DFT results

alpha-moly disilicide; DFT (LDA); N(E) within ~0.2 eV of EF: 0.086 states/eV per atom; structural energy difference relative to the P6222 form: -26.04 meV atom⁻¹